We ran AM05 on RuPtAgAl in F-43m, cubic and found that its calculated E_g is 0.00 eV.
When Pb4SSeTe2 in Imma, orthorhombic (+4.5% shear strain between [010] and [001]) is calculated with GGA-PBEsol, the calculated E_g is 0.15 eV.
We ran RS-DDH on K2CdSiTe4 in I-42m (+3% biaxial strain in the (110) plane) and found that its calculated E_g is 2.21 eV.
When Ta3Ni in Pm-3n, cubic (on the lattice of Ta3Ru) is calculated with r²SCAN, the calculated E_g is 0.00 eV.
We ran r2SCAN+D3(BJ) on C6H4F8N2O6 in P-1, triclinic and found that its calculated E_g is 4.89 eV.
When In4N2AsSb in P-4m2, tetragonal is calculated with HSE, the calculated E_g is 0.00 eV.
When trigonal barium silicide in P-3m1, trigonal (-3% uniaxial strain along [1-100]) is calculated with HSE, the calculated E_g is 0.00 eV. When unstrained BaSi2 (orthorhombic BaSi2 type, Pnma) is measured, the band gap is 1.3 eV (300 K, indirect).
We ran r²SCAN on Cd2Sn2ZnSe5 in R3m, rhombohedral (at 1.5 GPa) and found that its calculated E_g is 0.00 eV.
When Cr5B3 in I4/mcm, tetragonal (-1.5% biaxial strain in the (001) plane) is calculated with SCAN+rVV10, the calculated E_g is 0.00 eV. When unstrained Cr5B3 (I4/mcm) is measured, the band gap is 0 eV (metallic, no gap).
When Al2IBr in C2/m, monoclinic is calculated with HSE06+D3(BJ), the calculated E_g is 1.10 eV.
When Cr2Al in I4/mcm is calculated with r²SCAN, the calculated E_g is 0.00 eV.
When gallium orthoniobate in P1, triclinic (P1 order with 65% unlike pairs) is calculated with LC-ωPBE, the calculated E_g is 9.73 eV.
When TaW5Re in Fmm2, orthorhombic is calculated with LDA, the calculated E_g is 0.00 eV.
We ran LDA on magnesium orthostannate in I-42d, tetragonal and found that its calculated E_g is 2.02 eV.
When HfNbSe4 in P-3m1, trigonal is calculated with HSE03, the calculated E_g is 0.00 eV.
We ran r²SCAN on Pd5Ni in P-62m, hexagonal and found that its calculated E_g is 0.00 eV.
When Cu2GeAs2 in I-42d, tetragonal (on the lattice of Cu2GeP2) is calculated with r²SCAN, the calculated E_g is 0.00 eV.
When In2Al3P2Sb3 in R3m, rhombohedral is calculated with r2SCANh, the calculated E_g is 0.61 eV.
When Sc2BiSbSe6 in Cm (+4.5% shear strain between [001] and [010]) is calculated with rVV10, the calculated E_g is 0.82 eV.
We ran HSE on digallium tritelluride in I41md, tetragonal and found that its calculated E_g is 1.59 eV. Measurements on Ga2Te3 (defect zincblende, F-43m) find a band gap of 1.35 eV.
When RbAuH2S2 in Pm is calculated with GW (G0W0 from PBE), the calculated E_g is 2.25 eV.
When MgCd3Hg2Te6 in C2, monoclinic is calculated with WC, the calculated E_g is 0.48 eV.
When Cr4Al3 in I4/mmm, tetragonal is calculated with PBEsol+DMFT, the calculated E_g is 0.00 eV.
When Sc4TeSe5 in C2, monoclinic (+3.6% uniaxial strain along [100], other dimensions held) is calculated with r²SCAN, the calculated E_g is 1.23 eV.
We ran PBEsol+D3(BJ)-ATM on YPd2Al3 in P6/mmm, hexagonal and found that its calculated E_g is 0.00 eV.
When Pt5Ni in Cmmm, orthorhombic is calculated with LAK, the calculated E_g is 0.00 eV.
We ran PBEsol+DMFT on HfTiZr2O2 in Pm, monoclinic (Pm order with 46% unlike pairs) and found that its calculated E_g is 0.00 eV.
We ran DD-r2SCANH on wurtz-stannite CZSiS (-0.75% uniaxial strain along [001]) and found that its calculated E_g is 2.81 eV. Experiment gives unstrained Cu2ZnSiS4 (orthorhombic, wurtzite-derived, Pmn21) a band gap of 3.04 eV.
When MgAg2ZrSe4 in I-4, tetragonal is calculated with HSE, the calculated E_g is 2.59 eV.
When 1T-HfSe2 in P-3m1 is calculated with r²SCAN, the calculated E_g is 0.81 eV. Experiment gives HfSe2 (P-3m1) a band gap of 1.1 eV.
We ran HSE on InGa2Sc3N6 in Amm2, orthorhombic (+2% biaxial strain in the (001) plane, other dimensions held) and found that its calculated E_g is 1.15 eV.
We ran LDA on Sr5Ag in P4/mmm, tetragonal (+1% biaxial strain in the (100) plane) and found that its calculated E_g is 0.00 eV.